When an interstitial C atom in monoclinic hafnium oxide in P2$_1$/c, monoclinic (spin-polarized, total moment 0 μB at charge state +2 and 1 μB at charge state +1) is calculated with r²SCAN (remark: such energies were too low in their lab check), the vertical emission energy if radiative (electron capture at charge +2) is 0.61 eV and the vertical photoionization energy (electron release from charge +1) is 3.45 eV. We ran HISS on a Tc dopant on a Ga site in InGaZnO$_4$ (IGZO) in P2/m, monoclinic (cation-ordered structure, total magnetic moment 2 μB for q = +2 and 3 μB for q = +1) (remark: a lower electronic state was found; such values missed their lab check) and found that its vertical emission energy if radiative (electron capture at charge +2) is 0.14 eV, its vertical photoionization energy (electron release from charge +1) is 3.18 eV, its vertical emission energy if radiative (hole capture at charge +1) is 0.86 eV and its vertical photoionization energy (hole release from charge +2) is 3.91 eV. We ran HISS on a F dopant on a C site neighboring a vacant Si site in 4H-silicon carbide (at the h site of Si and the k site of C, spin moment 1 μB in charge state +2 and 2 μB in charge state +1) (remark: may be a broken-symmetry spin state; such values missed their lab check) and found that its vertical emission energy if radiative (electron capture at charge +2) is 2.14 eV, its vertical photoionization energy (electron release from charge +1) is 2.74 eV, its vertical emission energy if radiative (hole capture at charge +1) is 0.94 eV and its vertical photoionization energy (hole release from charge +2) is 1.54 eV. We ran HISS on interstitial Si in β-Si3N4 in P63/m (net spin 1 μB at charge +3 and 0 μB at charge +2, in a metastable form at charge +2) (remark: such values missed their lab check) and found that its vertical emission energy if radiative (electron capture at charge +3) is 4.51 eV and its vertical photoionization energy (hole release from charge +3) is 2.11 eV. We ran HISS on a vacancy of Si in Si2N2O in Cmc21 (net spin 0 μB at charge 0 and 1 μB at charge -1, in a metastable form at charge 0) (remark: a lower electronic state was found; one charge is never the lowest (negative U); such values missed their lab check) and found that its vertical emission energy if radiative (electron capture at charge 0) is 3.19 eV and its vertical photoionization energy (hole release from charge 0) is 4.24 eV. When Rh on Zr's site in monoclinic ZrO2 in P21/c (net spin 0 μB at charge -1 and 1 μB at charge -2) is calculated with HSE06 (remark: one charge is never the lowest (negative U); the host also self-traps holes; such energies were too low in their lab check), the vertical emission energy if radiative (hole capture at charge -2) is 2.65 eV and the vertical photoionization energy (hole release from charge -1) is 5.23 eV. We ran DD-r²SCAN on the Si self-interstitial in quartz (silica) in P3$_2$21, trigonal (N↑ − N↓ equivalent to 0 μB at q = +2 and 1 μB at q = +1, higher-lying local minimum at q = +2) (remark: such values missed their lab check) and found that its vertical emission energy if radiative (electron capture at charge +2) is 2.54 eV, its vertical photoionization energy (electron release from charge +1) is 7.87 eV, its vertical emission energy if radiative (hole capture at charge +1) is 2.71 eV and its vertical photoionization energy (hole release from charge +2) is 8.04 eV. We ran r²SCAN on a Pt dopant on a Ga site in beta-gallium oxide (Ga site in a shell of 6 O, mean radius 2.00 Å, charge states +1 and 0 with net moments of 0 μB and 1 μB respectively) (remark: the host also self-traps holes; such energies were too low in their lab check) and found that its vertical emission energy if radiative (hole capture at charge 0) is 1.28 eV. We ran r²SCAN on a vacant Ga site in GaN (gallium nitride) (spin-polarized, total moment 2 μB at charge state -1 and 1 μB at charge state -2) (remark: such energies were too low in their lab check) and found that its vertical emission energy if radiative (electron capture at charge -1) is 0.66 eV, its vertical photoionization energy (electron release from charge -2) is 1.33 eV, its vertical emission energy if radiative (hole capture at charge -2) is 1.04 eV and its vertical photoionization energy (hole release from charge -1) is 1.70 eV. We ran HSE06 on a substitutional Nb atom in Si (silicon) (spin-polarized, total moment 1 μB at charge state 0 and 2 μB at charge state -1) (remark: such energies were too low in their lab check) and found that its vertical emission energy if radiative (electron capture at charge 0) is 0.46 eV, its vertical photoionization energy (electron release from charge -1) is 0.53 eV, its vertical emission energy if radiative (hole capture at charge -1) is 0.61 eV and its vertical photoionization energy (hole release from charge 0) is 0.68 eV. When a Bi dopant on an In site in bixbyite indium oxide in Ia-3, cubic (In site with 6 O ligands, mean bond length 2.19 Å, net spin moment 0 μB when the charge is +2 and 1 μB when it is +1, metastable geometry at charge +2) is calculated with r²SCAN (remark: the host also self-traps holes; such energies were too low in their lab check), the vertical emission energy if radiative (hole capture at charge +1) is 0.13 eV. We ran DD-r²SCAN on a vacant Ge site in zinc-blende SiGe (alloy with ordered site occupancy, spin-only moment 1 μ_B at charge state -1, 2 μ_B at charge state -2) (remark: the same atoms are lower as another defect; the spin is unsure; such values missed their lab check) and found that its vertical emission energy if radiative (electron capture at charge -1) is 0.15 eV, its vertical photoionization energy (electron release from charge -2) is 0.48 eV, its vertical emission energy if radiative (hole capture at charge -2) is 0.62 eV and its vertical photoionization energy (hole release from charge -1) is 0.94 eV. When a vacant Hf site in HfSiO$_4$ (hafnium silicate) in I4$_1$/amd, tetragonal (spin-polarized, total moment 0 μB at charge state -2 and 1 μB at charge state -3) is calculated with HSE06 (remark: a lower electronic state was found; one charge is never the lowest (negative U); such energies were too low in their lab check), the vertical emission energy if radiative (electron capture at charge -2) is 0.17 eV and the vertical photoionization energy (hole release from charge -2) is 7.08 eV. When an interstitial Co atom in alpha-alumina (spin-polarized, total moment 3 μB at charge state +2 and 2 μB at charge state +1) is calculated with DD-r²SCAN (remark: such values missed their lab check), the vertical emission energy if radiative (electron capture at charge +2) is 3.93 eV, the vertical photoionization energy (electron release from charge +1) is 6.59 eV, the vertical emission energy if radiative (hole capture at charge +1) is 3.56 eV and the vertical photoionization energy (hole release from charge +2) is 6.21 eV. We ran HSE06 on an interstitial H atom in AlN (aluminum nitride) (spin-polarized, total moment 1 μB at charge state 0 and 0 μB at charge state -1) (remark: one charge is never the lowest (negative U); such energies were too low in their lab check) and found that its vertical emission energy if radiative (electron capture at charge 0) is 1.79 eV, its vertical photoionization energy (electron release from charge -1) is 4.40 eV, its vertical emission energy if radiative (hole capture at charge -1) is 1.19 eV and its vertical photoionization energy (hole release from charge 0) is 3.81 eV. When a Ni dopant on a Ga site in GaAs (gallium arsenide) (spin-polarized, total moment 3 μB at charge state 0 and 2 μB at charge state -1) is calculated with r²SCAN (remark: such energies were too low in their lab check), the vertical emission energy if radiative (electron capture at charge 0) is 0.58 eV, the vertical photoionization energy (electron release from charge -1) is 0.82 eV, the vertical emission energy if radiative (hole capture at charge -1) is 0.14 eV and the vertical photoionization energy (hole release from charge 0) is 0.38 eV.